First-principles data

Q: What does DD-r2SCAN give for a defect pair of a fluorine substitutional on oxygen and a gallium monovacancy in β-Ga2O3 (ground-state configuration in each charge state) (remark: not checked against measurements)?
A: The transition level above valence band (-1/-2) is 2.96 eV, the pressure coefficient of the transition level's height above the valence band (-1/-2) is 15 meV/GPa and the pressure coefficient of the transition level's depth below the conduction band (-1/-2) is 30 meV/GPa.

Task: estimate the hybrid DFT (HSE06) result for interstitial Pt in Si2ON2 (Cmc21) (remark: a lower state may be missing; spin-orbit coupling matters here, and is left out; less sure for a partly filled d or f shell; the host's gap may be too narrow; this method missed its lab check).
Answer: transition level above valence band (+2/+1) 1.38 eV, transition level below conduction band (+2/+1) 5.22 eV, transition level above valence band (+1/0) 2.52 eV, transition level below conduction band (+1/0) 4.07 eV, transition level above valence band (0/-2) 4.49 eV and transition level below conduction band (0/-2) 2.10 eV

Task: estimate the dielectric-dependent range-separated hybrid r2SCAN result for h-BN (monolayer, free-standing), defect: N_B (remark: such values missed their lab check).
Answer: transition level above valence band (+1/0) 2.51 eV, transition level relative to the vacuum level (+1/0) -5.34 eV, transition level above valence band (0/-1) 6.92 eV and transition level relative to the vacuum level (0/-1) -0.93 eV

Task: estimate the HSE06 on r2SCAN geometries result for an interstitial Rh atom in a-SiC:H with 42% H (mean over the most stable site of each cell) (remark: not checked against measurements; the glass is a bond-switching model; a charge between them is left out, as it didn't stay on the guest; inside a band).
Answer: transition level above valence band (+3/+1) -0.24 eV

Task: estimate the DD-r2SCAN result for the gallium–vacancy pair in diamond-cubic Ge (μ_tot(q = -2) = 1 μB, μ_tot(q = -3) = 0 μB) (remark: depends on the cell's size).
Answer: transition level above valence band (-2/-3) 0.57 eV and transition level below conduction band (-2/-3) 0.14 eV

Q: What does DFT (r2SCAN) give for oxygen interstitial (O_i) in amorphous In2O3 (site that at defect charge 0 hosts a peroxo group, with two O–In bonds of 2.13 and 2.21 Å from one O and two of 2.18 and 2.28 Å from the other) (remark: a learned potential made the glass; not checked against measurements, and a related check on crystals missed; one site in one model)?
A: The transition level above valence band (0/-2) is 0.89 eV.

Q: What does G₀W₀@r2SCAN + r2SCAN relaxation energies give for a gallium substitutional on beryllium in wurtzite BeO (remark: the host's gap may be too narrow; not converged with the cell's size; not checked against measurements)?
A: The transition level above valence band (+1/-1) is 8.00 eV.

Task: estimate the DFT (r2SCAN) result for a defect pair of a gallium substitutional and a manganese interstitial defect in Si-I (ground-state configuration in each charge state).
Answer: transition level above valence band (+1/0) 0.47 eV, pressure coefficient of the transition level's height above the valence band (+1/0) -20 meV/GPa and pressure coefficient of the transition level's depth below the conduction band (+1/0) 2 meV/GPa